pseudomorphic GaP/Si(001), mean line of the regular Ga atoms inside the GaP in a stack by PBEsol on HSE06 geometries (remark: one small model of the interface) → standard deviation of the initial-state Ga 2p core-level shift across atoms 0.02 eV
Al2O3-covered, cation-terminated In0.5Ga0.5As(001), mean line of the regular Ga atoms inside the In0.5Ga0.5As in a stack by PBEsol on HSE06 geometries (remark: one small model of the interface; the alloy is an ordered stand-in) → standard deviation of the initial-state Ga 2p core-level shift across atoms 0.04 eV
amorphous InGaZn4O7 capped with amorphous HfO2, mean line of the regular Ga atoms inside the amorphous InGaZn4O7 in a stack by PBEsol on HSE06 geometries (remark: one small model of the interface) → standard deviation of the initial-state Ga 2p core-level shift across atoms 0.18 eV
SiO2/Al0.25Ga0.75N (polar faces), mean line of the regular Ga atoms inside the Al0.25Ga0.75N in a stack by PBEsol on HSE06 geometries (remark: one small model of the interface) → standard deviation of the initial-state Ga 2p core-level shift across atoms 0.10 eV